First-principles data

RPBE run on brookite titanium dioxide finished: hole mass (harmonic mean over directions) = 1.499 m_e [measured: TiO2 (anatase, I41/amd): hole mass 0.8 m_e (298 K)]
r2SCAN run on Mg4Al6O12S (space group I-43m), on the lattice of Cd4Al6O12S finished: electron effective mass = 0.39 m_e
PET-MAD-S 1.6 (machine-learned potential) run on rhombohedral ordered AlP0.2As0.8 (space group #160) finished: shear modulus (Hill average) = 41.13 GPa, Young's modulus (Hill average) = 103.2 GPa, elastic constant C11 = 133.4 GPa, elastic constant C12 = 42.86 GPa, elastic constant C13 = 34.12 GPa, elastic constant C33 = 142.5 GPa
PBE run on Na6O2BrI (space group P4/mmm) finished: bulk modulus = 30 GPa